r2SCAN gives face-centered cubic silver (+0.75% (110) biaxial strain) a density of states within about 0.2 eV of the Fermi level of 0.259 states/eV per atom, a mean Fermi velocity of 14.70 10⁵ m/s, a Drude plasma energy (mean over directions) of 9.310 eV, a resistivity times mean free path, ρλ (mean over directions) of 8.555 10⁻¹⁶ Ω m², an energy relative to the unstrained cell of 0.731 meV/atom and a mean in-plane stress, positive in tension of 1.081 GPa. Experiment gives unstrained Ag (Fm-3m) a plasma energy of 9.1 eV (Drude model parameter).
LDA predicts that tetragonal NbPd2Al (space group No. 123) (at 6 GPa) has a density of states within about 0.2 eV of the Fermi level of 0.574 states/eV per atom and a mean Fermi velocity of 4.799 10⁵ m/s.
HSE12s+SOC predicts that trigonal Rh3Cd2Sb (space group No. 164) has a density of states within about 0.2 eV of the Fermi level of 0.463 states/eV per atom.
vdW-DF gives tetragonal InYSn2 (space group No. 123) a density of states within about 0.2 eV of the Fermi level of 0.475 states/eV per atom.
AM05 predicts that hexagonal TaNiGa (space group No. 189) has a density of states within about 0.2 eV of the Fermi level of 0.474 states/eV per atom.
LDA predicts that tetragonal BaAgZnAs2 (space group No. 119) (lattice fixed to that of BaCuZnAs2) has a density of states within about 0.2 eV of the Fermi level of 0.363 states/eV per atom.
r2SCAN predicts that orthorhombic LaIrPt (space group No. 74) has a density of states within about 0.2 eV of the Fermi level of 0.642 states/eV per atom.
PBEsol gives Au3Ag2 (space group C2/m) (+2.4% biaxial strain in the (001) plane) a density of states within about 0.2 eV of the Fermi level of 0.261 states/eV per atom and a mean in-plane stress, positive in tension of 2.546 GPa.
PBEsol gives tetragonal BaLaCoO4 (space group No. 107) a density of states within about 0.2 eV of the Fermi level of 0.381 states/eV per atom, a spin polarisation near the Fermi level of -68.60 %, a shear modulus (Hill average) of 57.60 GPa, a Young's modulus (Hill average) of 148.8 GPa, an elastic constant C11 of 226.3 GPa and an elastic constant C12 of 116.2 GPa.
r2SCAN+SOC predicts that tetragonal Sc4MgAg (space group No. 123) has a density of states within about 0.2 eV of the Fermi level of 1.680 states/eV per atom.
PBEsol gives TaMoRu3Rh3 (space group P-6m2) a density of states within about 0.2 eV of the Fermi level of 0.872 states/eV per atom, a shear modulus (Hill average) of 162.6 GPa, a Young's modulus (Hill average) of 414.8 GPa, an elastic constant C11 of 523.1 GPa, an elastic constant C12 of 201.1 GPa and an elastic constant C13 of 184.9 GPa.
LDA gives tetragonal antimony telluride (space group No. 109) a density of states within about 0.2 eV of the Fermi level of 0.208 states/eV per atom.
r2SCAN+rVV10 predicts that Heusler MnCo2Sn (sheared by +3.38% between the [110] and [001] axes) has a density of states within about 0.2 eV of the Fermi level of 0.410 states/eV per atom, a mean Fermi velocity of 4.998 10⁵ m/s, a spin polarisation near the Fermi level of 25.12 %, a largest spin moment on one atom of 3.429 μB, an energy relative to the unstrained cell of 5.817 meV/atom and a shear stress of 4.306 GPa. Experimentally, unstrained MnCo2Sn (L2_1, Fm-3m) has an ordered moment of 3.6 μB (for Mn).
MS-B86bl gives hexagonal TiGe (space group No. 187) (lattice fixed to that of SnGe) a density of states within about 0.2 eV of the Fermi level of 0.761 states/eV per atom, a spin polarisation near the Fermi level of 93.62 % and a largest spin moment on one atom of 0.628 μB.
HSE06 predicts that orthorhombic CoAl2 (space group No. 63) has a density of states within about 0.2 eV of the Fermi level of 0.223 states/eV per atom, a shear modulus (Hill average) of 94.49 GPa, a Young's modulus (Hill average) of 235.4 GPa, a Poisson's ratio (Hill average) of 0.245, a longitudinal speed of sound in a polycrystal of 7.506 km/s and a transverse speed of sound in a polycrystal of 4.360 km/s.
HISS+SOC gives rhombohedral TiRuCN (space group No. 166) a density of states within about 0.2 eV of the Fermi level of 0.100 states/eV per atom.